1. CrTiTaC3 in Cm: PBEsol+DMFT largest lasting magnetic moment of any d shell in the paramagnetic regime 0.728 μ_B, largest unscreened (instantaneous) d-shell local moment 1.998 μ_B
2. intermetallic Cr2Al3(001) surface in P4_132, 6.5 Å thin film: PBEsol+DMFT largest lasting magnetic moment of any d shell in the paramagnetic regime 1.889 μ_B, largest unscreened (instantaneous) d-shell local moment 2.707 μ_B
3. intermetallic Ir5Rh4(001) surface in I4/mmm, 3.8 Å thin film: PBEsol+DMFT largest lasting magnetic moment of any d shell in the paramagnetic regime 0.201 μ_B, largest unscreened (instantaneous) d-shell local moment 1.314 μ_B, quasiparticle mass enhancement 1.136
4. intermetallic CoPd in P-6m2: PBEsol+DMFT largest lasting magnetic moment of any d shell in the paramagnetic regime 1.840 μ_B, largest unscreened (instantaneous) d-shell local moment 2.009 μ_B
5. NiAl2O4 in I41/amd, Rh substituting for Ni, 1 in 4: PBEsol+DMFT largest lasting magnetic moment of any d shell in the paramagnetic regime 2.588 μ_B, largest unscreened (instantaneous) d-shell local moment 2.653 μ_B
6. magnesium manganese indium sulfide (MgMnIn4S8) in R3m, Sb at the S position (Sb_{S}) (next to 3 In and 1 Mg), 1 out of 16: PBEsol+DMFT (remark: not the ground state) largest lasting magnetic moment of any d shell in the paramagnetic regime 4.788 μ_B, largest unscreened (instantaneous) d-shell local moment 4.810 μ_B
7. manganese mercury selenide (MnHgSe2) in P6_3/mmc, neutral missing Se atom (v_{Se}), simulation box of 32 atoms: PBEsol+DMFT largest lasting magnetic moment of any d shell in the paramagnetic regime 3.618 μ_B, largest unscreened (instantaneous) d-shell local moment 3.774 μ_B
8. rubidium potassium manganese fluoride (RbKMnF6) in F-43m: PBEsol+DMFT largest lasting magnetic moment of any d shell in the paramagnetic regime 2.945 μ_B, largest unscreened (instantaneous) d-shell local moment 3.099 μ_B
9. intermetallic NbNi8(100) surface in I4/mmm, 3.7 Å thin film: PBEsol+DMFT largest lasting magnetic moment of any d shell in the paramagnetic regime 0.520 μ_B, largest unscreened (instantaneous) d-shell local moment 1.767 μ_B, quasiparticle mass enhancement 2.384
10. intermetallic ZrNiAuAl(10-10) surface in P-3m1, 3.7 Å thin film: PBEsol+DMFT largest lasting magnetic moment of any d shell in the paramagnetic regime 0.064 μ_B, largest unscreened (instantaneous) d-shell local moment 1.009 μ_B, quasiparticle mass enhancement 1.085
11. cobalt rhodium telluride (CoRh2Te4), (001)-oriented film, thickness: approx. 12 Å, indexing: ordered cell: PBEsol+DMFT largest lasting magnetic moment of any d shell in the paramagnetic regime 0.303 μ_B, largest unscreened (instantaneous) d-shell local moment 1.392 μ_B, quasiparticle mass enhancement 1.253
12. C15 NbCr2: PBEsol+DMFT largest lasting magnetic moment of any d shell in the paramagnetic regime 0.244 μ_B, largest unscreened (instantaneous) d-shell local moment 2.009 μ_B
13. CoCNO2H5Cl2 in C2/c, neutral missing H atom (v_{H}) (site 2 of 3), simulation box of 48 atoms: PBEsol+DMFT largest lasting magnetic moment of any d shell in the paramagnetic regime 2.852 μ_B, largest unscreened (instantaneous) d-shell local moment 2.878 μ_B
14. Ag3Ni3TeO8 in C2/m: PBEsol+DMFT largest lasting magnetic moment of any d shell in the paramagnetic regime 1.825 μ_B, largest unscreened (instantaneous) d-shell local moment 1.879 μ_B
15. La2PdZnAs2O2 in P-4m2, Se substituting for As, 1 in 8: PBEsol+DMFT largest lasting magnetic moment of any d shell in the paramagnetic regime 0.047 μ_B, largest unscreened (instantaneous) d-shell local moment 0.784 μ_B
16. intermetallic MnFe2Ni(100) surface in I4/mmm, 5.2 Å thin film: PBEsol+DMFT largest lasting magnetic moment of any d shell in the paramagnetic regime 3.606 μ_B, largest unscreened (instantaneous) d-shell local moment 3.744 μ_B
17. Ag2MnGeS4 in I-4, P substituting for S, 1 in 16: PBEsol+DMFT largest lasting magnetic moment of any d shell in the paramagnetic regime 4.748 μ_B, largest unscreened (instantaneous) d-shell local moment 4.775 μ_B
18. intermetallic MgRu4FeGa2 in P4/mmm, Si at the Ga position (Si_{Ga}) (14-fold site), 1 out of 8: PBEsol+DMFT (remark: not the ground state) largest lasting magnetic moment of any d shell in the paramagnetic regime 2.351 μ_B, largest unscreened (instantaneous) d-shell local moment 2.650 μ_B
19. LuFe4B in P6/mmm, O substituting for B, 1 in 6: PBEsol+DMFT largest lasting magnetic moment of any d shell in the paramagnetic regime 1.702 μ_B, largest unscreened (instantaneous) d-shell local moment 2.300 μ_B
20. Heusler ZrNi2In(110) surface, 4.4 Å thin film: PBEsol+DMFT largest lasting magnetic moment of any d shell in the paramagnetic regime 0.059 μ_B, largest unscreened (instantaneous) d-shell local moment 1.012 μ_B, quasiparticle mass enhancement 1.115
21. intermetallic Sc2Fe3Ir in R-3m: PBEsol+DMFT largest lasting magnetic moment of any d shell in the paramagnetic regime 1.386 μ_B, largest unscreened (instantaneous) d-shell local moment 2.196 μ_B
22. intermetallic Nb2CrFe3 in P6_3/mmc: PBEsol+DMFT largest lasting magnetic moment of any d shell in the paramagnetic regime 0.734 μ_B, largest unscreened (instantaneous) d-shell local moment 2.132 μ_B
23. ScTiIr in Pnma: PBEsol+DMFT largest lasting magnetic moment of any d shell in the paramagnetic regime 0.134 μ_B, largest unscreened (instantaneous) d-shell local moment 1.607 μ_B, quasiparticle mass enhancement 1.076
24. Fe4CoPtNi2 in Pmm2: PBEsol+DMFT largest lasting magnetic moment of any d shell in the paramagnetic regime 2.455 μ_B, largest unscreened (instantaneous) d-shell local moment 2.721 μ_B
25. barium manganese sulfide (Ba3Mn2S6) in Fmmm, La at the Ba position (La_{Ba}) (8-fold site), 1 out of 9: PBEsol+DMFT largest lasting magnetic moment of any d shell in the paramagnetic regime 3.790 μ_B, largest unscreened (instantaneous) d-shell local moment 3.931 μ_B
26. intermetallic Co3Ga2Al2(0001) surface in R-3m, 19.2 Å thin film: PBEsol+DMFT largest lasting magnetic moment of any d shell in the paramagnetic regime 0.217 μ_B, largest unscreened (instantaneous) d-shell local moment 1.349 μ_B, quasiparticle mass enhancement 1.342
27. intermetallic ScMnPd6 in P4/mmm, Ti at the Mn position (Ti_{Mn}), 1 out of 4: PBEsol+DMFT largest lasting magnetic moment of any d shell in the paramagnetic regime 4.117 μ_B, largest unscreened (instantaneous) d-shell local moment 4.193 μ_B
28. manganese nitride (Mn3N) in P-6m2, (11-20) surface plane, 6.4 Å thin film: PBEsol+DMFT largest lasting magnetic moment of any d shell in the paramagnetic regime 3.928 μ_B, largest unscreened (instantaneous) d-shell local moment 4.007 μ_B
29. Ni2SiO4 spinel, Ag at the Si position (Ag_{Si}), 1 out of 4: PBEsol+DMFT largest lasting magnetic moment of any d shell in the paramagnetic regime 1.851 μ_B, largest unscreened (instantaneous) d-shell local moment 1.897 μ_B
30. K2VCl3F in Immm, Br at the Cl position (Br_{Cl}) (next to 1 V), 1 out of 15: PBEsol+DMFT (remark: not the ground state) largest lasting magnetic moment of any d shell in the paramagnetic regime 2.968 μ_B, largest unscreened (instantaneous) d-shell local moment 3.022 μ_B
31. intermetallic Pd9Au2Ag in P4/mmm, Ni at the Au position (Ni_{Au}), 1 out of 4: PBEsol+DMFT largest lasting magnetic moment of any d shell in the paramagnetic regime 0.871 μ_B, largest unscreened (instantaneous) d-shell local moment 1.017 μ_B
32. intermetallic LuFe2 in P6_3/mmc, neutral missing Fe atom (v_{Fe}) (site 1 of 2), simulation box of 36 atoms: PBEsol+DMFT largest lasting magnetic moment of any d shell in the paramagnetic regime 1.179 μ_B, largest unscreened (instantaneous) d-shell local moment 2.103 μ_B